Simulation summary

r²SCAN run on Zr-Zn-In compound Zr₂Zn₂In [Cmmm] finished: mean Bader basin volume (Zr) = 16.9 Å³, mean Bader basin volume (Zn) = 17.6 Å³, mean Bader basin volume (In) = 25.2 Å³
r²SCAN run on titanium molybdenum silicide Ti₈MoSi₂ [C2/m] finished: mean Bader basin volume (Ti) = 13.0 Å³, mean Bader basin volume (Mo) = 27.5 Å³, mean Bader basin volume (Si) = 23.9 Å³
r²SCAN run on silver zinc fluoride Ag₂ZnF₅ [Cmcm] finished: mean Bader basin volume (Ag) = 18.0 Å³, mean Bader basin volume (Zn) = 9.0 Å³, mean Bader basin volume (F) = 14.5 Å³
r²SCAN run on strontium nickel phosphide SrNi₄P₂ [Cmmm] finished: mean Bader basin volume (Sr) = 17.9 Å³, mean Bader basin volume (Ni) = 12.0 Å³, mean Bader basin volume (P) = 19.2 Å³
r²SCAN run on lithium calcium ruthenium fluoride Li₂CaRuF₈ [Cmmm] finished: mean Bader basin volume (Li) = 3.1 Å³, mean Bader basin volume (Ca) = 11.9 Å³, mean Bader basin volume (Ru) = 10.6 Å³, mean Bader basin volume (F) = 14.9 Å³
r2SCAN+rVV10 run on potassium cerium neptunium sulfide K₃CeNp₃S₈ [R3̄m] finished: mean Bader basin volume (K) = 21.7 Å³, mean Bader basin volume (Ce) = 19.4 Å³, mean Bader basin volume (Np) = 20.8 Å³, mean Bader basin volume (S) = 34.0 Å³
r²SCAN run on TiNbAl2 [P4/mmm] finished: mean Bader basin volume (Ti) = 11.6 Å³, mean Bader basin volume (Nb) = 20.1 Å³, mean Bader basin volume (Al) = 16.7 Å³
r2SCAN+rVV10 run on cesium lanthanum chloride Cs₃LaCl₆ [C2/c] finished: mean Bader basin volume (Cs) = 38.5 Å³, mean Bader basin volume (La) = 20.6 Å³, mean Bader basin volume (Cl) = 36.1 Å³
r²SCAN run on KHg2RhF8 [P2/m] finished: mean Bader basin volume (K) = 17.3 Å³, mean Bader basin volume (Hg) = 18.6 Å³, mean Bader basin volume (Rh) = 11.9 Å³, mean Bader basin volume (F) = 13.1 Å³
r²SCAN run on Hf-Ti-Mn-Fe compound HfTiMnFe [F4̄3m] finished: mean Bader basin volume (Hf) = 15.3 Å³, mean Bader basin volume (Ti) = 11.4 Å³, mean Bader basin volume (Mn) = 17.9 Å³, mean Bader basin volume (Fe) = 18.4 Å³
r²SCAN run on Ti-Mn-Pd-Al compound Ti₃MnPd₂Al₃ [P6̄2m] finished: mean Bader basin volume (Ti) = 11.0 Å³, mean Bader basin volume (Mn) = 18.3 Å³, mean Bader basin volume (Pd) = 24.0 Å³, mean Bader basin volume (Al) = 11.9 Å³
r²SCAN run on calcium copper phosphide CaCuP₂ [Cmcm] finished: mean Bader basin volume (Ca) = 13.2 Å³, mean Bader basin volume (Cu) = 13.0 Å³, mean Bader basin volume (P) = 21.6 Å³
r²SCAN run on lanthanum iridium aluminum germanide La₃IrAl₃Ge₂ [P6̄2m] finished: mean Bader basin volume (La) = 22.3 Å³, mean Bader basin volume (Ir) = 36.5 Å³, mean Bader basin volume (Al) = 13.7 Å³, mean Bader basin volume (Ge) = 29.4 Å³
r²SCAN run on magnesium palladium arsenide MgPd₇As₂ [I4/mmm] finished: mean Bader basin volume (Mg) = 5.5 Å³, mean Bader basin volume (Pd) = 18.0 Å³, mean Bader basin volume (As) = 14.6 Å³
r²SCAN run on Pd-Pt-Ag-Al compound PdPtAgAl [P4mm] finished: mean Bader basin volume (Pd) = 18.8 Å³, mean Bader basin volume (Pt) = 20.8 Å³, mean Bader basin volume (Ag) = 16.0 Å³, mean Bader basin volume (Al) = 4.9 Å³
r2SCAN+U run on rubidium vanadyl phosphate [P2₁2₁2₁] finished: mean Bader basin volume (Rb) = 25.7 Å³, mean Bader basin volume (V) = 8.3 Å³, mean Bader basin volume (P) = 2.9 Å³, mean Bader basin volume (O) = 17.4 Å³
r²SCAN run on barium copper silver phosphide BaCu₅AgP₂ [P4/mmm] finished: mean Bader basin volume (Ba) = 26.1 Å³, mean Bader basin volume (Cu) = 12.7 Å³, mean Bader basin volume (Ag) = 17.0 Å³, mean Bader basin volume (P) = 22.1 Å³
r²SCAN run on BaCuSi2As3 [Pnma] finished: mean Bader basin volume (Ba) = 27.7 Å³, mean Bader basin volume (Cu) = 15.0 Å³, mean Bader basin volume (Si) = 13.8 Å³, mean Bader basin volume (As) = 30.5 Å³
r²SCAN run on silica [Cm] finished: mean Bader basin volume (Si) = 2.7 Å³, mean Bader basin volume (O) = 18.3 Å³
r²SCAN run on Sr₂Si₅N₈ [Pmn2₁] finished: mean Bader basin volume (Sr) = 17.5 Å³, mean Bader basin volume (Si) = 3.2 Å³, mean Bader basin volume (N) = 16.4 Å³
r²SCAN run on silver copper vanadium oxide AgCuV₂O₆ [C2/c] finished: mean Bader basin volume (Ag) = 17.5 Å³, mean Bader basin volume (Cu) = 12.9 Å³, mean Bader basin volume (V) = 7.8 Å³, mean Bader basin volume (O) = 15.1 Å³
r²SCAN run on Sc-Mg-Rh compound Sc₂MgRh [Fm3̄m] finished: mean Bader basin volume (Sc) = 12.5 Å³, mean Bader basin volume (Mg) = 8.3 Å³, mean Bader basin volume (Rh) = 42.3 Å³
r²SCAN run on Ga5O7(OH) [P63mc] finished: mean Bader basin volume (Ga) = 7.3 Å³, mean Bader basin volume (O) = 11.9 Å³, mean Bader basin volume (H) = 1.6 Å³
r²SCAN run on beta-magnesium silver antimonide finished: mean Bader basin volume (Mg) = 7.1 Å³, mean Bader basin volume (Ag) = 21.2 Å³, mean Bader basin volume (Sb) = 38.3 Å³
r²SCAN run on Sc₃PS₂ [P3̄m1] finished: mean Bader basin volume (Sc) = 10.7 Å³, mean Bader basin volume (P) = 26.3 Å³, mean Bader basin volume (S) = 25.1 Å³
r²SCAN run on Gd-Y-Au compound GdY₃Au₄ [Pm] finished: mean Bader basin volume (Gd) = 18.7 Å³, mean Bader basin volume (Y) = 16.2 Å³, mean Bader basin volume (Au) = 31.1 Å³
r2SCAN+rVV10 run on C24H16Br4Cu2FeN8 [P-1] finished: mean Bader basin volume (Cu) = 14.4 Å³, mean Bader basin volume (Fe) = 7.7 Å³, mean Bader basin volume (C) = 10.9 Å³, mean Bader basin volume (N) = 14.7 Å³, mean Bader basin volume (H) = 5.7 Å³, mean Bader basin volume (Br) = 32.5 Å³
r²SCAN run on Sr₂InGeS₅ [Cmc2₁] finished: mean Bader basin volume (Sr) = 18.9 Å³, mean Bader basin volume (In) = 16.3 Å³, mean Bader basin volume (Ge) = 14.4 Å³, mean Bader basin volume (S) = 29.0 Å³
r2SCAN+rVV10 run on Rb2MnVS4 [Fddd] finished: mean Bader basin volume (Rb) = 28.9 Å³, mean Bader basin volume (Mn) = 13.2 Å³, mean Bader basin volume (V) = 10.0 Å³, mean Bader basin volume (S) = 34.1 Å³
r²SCAN run on Ca-Ag-Ga compound Ca₆Ag₅Ga [Cmmm] finished: mean Bader basin volume (Ca) = 15.1 Å³, mean Bader basin volume (Ag) = 34.7 Å³, mean Bader basin volume (Ga) = 35.6 Å³
r²SCAN run on Ti-Cu-Zn compound Ti₂CuZn₃ [Fmmm] finished: mean Bader basin volume (Ti) = 11.4 Å³, mean Bader basin volume (Cu) = 16.0 Å³, mean Bader basin volume (Zn) = 16.1 Å³
r2SCAN+rVV10 run on C12H12HoNaO12 [C2221] finished: mean Bader basin volume (Na) = 8.7 Å³, mean Bader basin volume (Ho) = 12.4 Å³, mean Bader basin volume (H) = 4.0 Å³, mean Bader basin volume (C) = 8.3 Å³, mean Bader basin volume (O) = 16.3 Å³